Calculations on a neutral hydrogen interstitial defect in MgZnSn2O6 (magnesium zinc tin oxide) (R3) (supercell size: 40 atoms, reference: pure elements) with MACE-MPA-0 (machine-learned potential) yield a defect formation energy of 0.09 eV. With LDA, we obtain for a neutral Cs interstitial in CsKTl2O2 (P-1) (36-atom cell, from the pure elements) (remark: doubtful: it includes the strain energy of another functional's geometry) a defect formation energy of 0.74 eV. Calculations on a neutral Ge-on-Pb antisite in PbGeO3 (R3c) (30-atom cell, from the pure elements) with TPSS (remark: doubtful: it includes the strain energy of another functional's geometry) yield a defect formation energy of 1.02 eV. With PET-OMAD-S (machine-learned potential), we obtain for a neutral vacant boron site in nickel monoboride (NiB) (Cmcm) (supercell of 24 atoms, under boron-rich conditions) a defect formation energy of 0.22 eV. With SevenNet-0 (machine-learned potential), we obtain for a neutral oxygen interstitial defect in chlorargyrite (silver monochloride) (supercell of 32 atoms, under chlorine-rich conditions) a defect formation energy of 1.07 eV. Calculations on a neutral vacant cadmium site (site 2 of 3) in MgCd3HgTe5 (magnesium cadmium mercury telluride) (Imm2) (supercell size: 30 atoms, reference: pure elements) with PET-OMat-S (machine-learned potential) yield a defect formation energy of 2.49 eV. With PBEsol, we obtain for a neutral argon interstitial defect in iron diarsenide (FeAs2) (Pnnm) (supercell of 24 atoms, under iron-rich conditions) a defect formation energy of 8.47 eV. Calculations on a neutral vacant germanium site in trigermanium tetranitride (Ge3N4) (I-43d) (supercell of 28 atoms, under nitrogen-rich conditions) with rSCAN (remark: doubtful: it includes the strain energy of another functional's geometry) yield a defect formation energy of 7.62 eV.